lithium hydride (#225) | optB88-vdW | TO phonon at Γ 569 cm⁻¹ [measured: zone-centre TO phonon = 584 cm⁻¹ (table mostly at 300 K)]